First-principles data

When an O atom (bonded to 2 Ga and 1 Zn at 1.83 to 1.96 Å) in a-InGaZnO₄ obtained at a quenching rate of 270 K ps⁻¹ (defect-free, melt-quenched sample 3) is calculated with DFT-r2SCAN (remark: such values missed their lab check; a learned potential made the glass), the quadrupole coupling C_Q of ¹⁷O is 5.04 MHz and the field-gradient asymmetry η is 0.77.
When an O atom (bonded to 1 Ga and 2 Zn at 1.81 to 1.99 Å) in amorphous In-Ga-Zn oxide (In:Ga:Zn = 1:3:2) (defect-free, quenched sample 3) is calculated with DFT-r2SCAN (remark: such values missed their lab check; a learned potential made the glass), the quadrupole coupling C_Q of ¹⁷O is 6.31 MHz and the field-gradient asymmetry η is 0.31.
When an O atom (bonded to 3 Ga at 1.78 to 1.93 Å) in amorphous Ga2O3 (defect-free, quenched sample 2) is calculated with DFT-r2SCAN (remark: such values missed their lab check; a learned potential made the glass), the quadrupole coupling C_Q of ¹⁷O is 5.27 MHz and the field-gradient asymmetry η is 0.51.
When an O atom (bonded to 3 In and 1 Zn; 3.58 Å from the defect) at an O vacancy (charge +2; the missing O was bonded to 3 In; nearest metals In at 2.1 Å, In at 2.3 Å, In at 2.5 Å, In at 2.9 Å and In at 3.4 Å) in amorphous In-Ga-Zn oxide (In:Ga:Zn = 10:1:1) is calculated with LAK on r²SCAN geometries (remark: such values missed their lab check; a learned potential made the glass; the sign means little, as η is near 1), the quadrupole coupling C_Q of ¹⁷O is -2.19 MHz.
When an O atom (bonded to 3 In at 2.09 to 2.17 Å) in amorphous In₂O₃ (defect-free, melt-quenched sample 3) is calculated with DFT-r2SCAN (remark: such values missed their lab check; a learned potential made the glass), the quadrupole coupling C_Q of ¹⁷O is 4.96 MHz and the field-gradient asymmetry η is 0.68.
When an O atom (neighbours Ga at 1.81 Å (which has 4 O), Ga at 1.86 Å (5 O), Ga at 2.29 Å (4 O); 2.44 Å from the defect) at interstitial H (charge -1; as H on metal; nearest metals Zn at 1.7 Å, Ga at 1.7 Å, Zn at 3.1 Å, Ga at 3.2 Å and Zn at 3.2 Å) in amorphous Ga-Zn oxide (Ga:Zn = 5:1) is calculated with LAK on r²SCAN geometries (remark: such values missed their lab check; a learned potential made the glass; usually not the lowest form at this charge; includes a lasting rearrangement of the glass), the quadrupole coupling C_Q of ¹⁷O is 4.88 MHz and the field-gradient asymmetry η is 0.75.
We ran LAK on r²SCAN geometries on an O atom (bonded to 1 In, 2 Ga and 1 Zn; 3.15 Å from the defect) at an O vacancy holding two H (charge +2; as one H on metal and a hydroxyl; the missing O was bonded to 1 Ga and 3 Zn; nearest metals Zn at 1.8 Å, Zn at 1.9 Å, Zn at 2.1 Å, Ga at 2.4 Å and In at 3.4 Å) in amorphous In-Ga-Zn oxide (In:Ga:Zn = 1:2:1) (remark: such values missed their lab check; a learned potential made the glass) and found that its quadrupole coupling C_Q of ¹⁷O is 1.41 MHz.
When an O atom (bonded to 2 In, 1 Ga and 1 Zn; 2.43 Å from the defect) at an O vacancy (charge 0; the missing O was bonded to 2 In and 2 Ga; nearest metals In at 1.9 Å, Ga at 2.2 Å, In at 2.3 Å, Ga at 2.4 Å and In at 2.9 Å) in amorphous multicomponent oxide with In, Ga and Zn cations in a mole ratio of 3:2:1 is calculated with DFT-r2SCAN (remark: such values missed their lab check; a learned potential made the glass), the quadrupole coupling C_Q of ¹⁷O is 3.07 MHz and the field-gradient asymmetry η is 0.21.
We ran LAK on r²SCAN geometries on an O atom (bonded to 3 In and 1 Ga; 2.88 Å from the defect) at an O vacancy (charge +2; the missing O was bonded to 3 In and 1 Zn; nearest metals In at 2.3 Å, In at 2.7 Å, Zn at 2.7 Å, In at 2.8 Å and In at 3.4 Å) in amorphous multicomponent oxide with In, Ga and Zn cations in a mole ratio of 5:1:3 (remark: such values missed their lab check; a learned potential made the glass; includes a lasting rearrangement of the glass) and found that its quadrupole coupling C_Q of ¹⁷O is -4.31 MHz.
We ran HSE06 on r²SCAN geometries on an O atom (bonded to 2 In and 2 Zn at 1.97 to 2.24 Å) in amorphous In-Zn oxide (In:Zn = 1:3) (defect-free, quenched sample 4) (remark: such values missed their lab check; a learned potential made the glass) and found that its quadrupole coupling C_Q of ¹⁷O is -2.18 MHz.
When an O atom (bonded to 3 In and 1 Ga; 3.25 Å from the defect) at interstitial H (charge -1; as a hydroxyl; nearest metals Ga at 2.4 Å, Zn at 2.5 Å, Ga at 2.8 Å, Ga at 2.9 Å and In at 3.0 Å) in amorphous In-Ga-Zn oxide (In:Ga:Zn = 4:2:3) is calculated with HSE06 on r²SCAN geometries (remark: such values missed their lab check; a learned potential made the glass; it may ionize in a larger cell; metals trap two of the electrons, and in HSE06 such forms are almost never as stable as charge +1; includes a lasting rearrangement of the glass), the quadrupole coupling C_Q of ¹⁷O is -2.69 MHz.
When an O atom (bonded to 1 Ga and 2 Zn; 1.59 Å from the defect) at an O vacancy holding two H (charge +2; as one H on metal and a hydroxyl; the missing O was bonded to 2 Ga and 1 Zn; nearest metals Ga at 1.8 Å, Ga at 1.9 Å, Zn at 2.3 Å, Zn at 2.7 Å and Zn at 3.6 Å) in non-crystalline Ga-Zn oxide of metal composition Ga:Zn = 1:2 is calculated with HSE06 on r²SCAN geometries (remark: such values missed their lab check; a learned potential made the glass), the quadrupole coupling C_Q of ¹⁷O is 3.62 MHz.